Computed values

Within r2SCAN + one-dimensional multiphonon theory with HSE06 coupling, a chlorine-for-nitrogen substitution in wurtzite AlN (space group P6<sub>3</sub>mc, hexagonal) (spin-polarized, total moment 0 μB at charge state 0 and 1 μB at charge state -1) (remark: such values missed their lab check badly, and real capture can be far faster) is found to have a direct multiphonon electron capture cross-section at room temperature, charge state 0 of 1e-19 cm².
Within r2SCAN + one-dimensional multiphonon theory with HSE06 coupling, La on Al's site next to a vacancy of O in α-Al2O3 (space group R-3c) (net spin 0 μB at charge +2 and 1 μB at charge +1, in a metastable form at charge +1) (remark: other routes probably dominate; such values missed their lab check badly, and real capture can be far faster) is found to have a direct multiphonon electron capture cross-section at room temperature, charge state +2 of 1e-20 cm².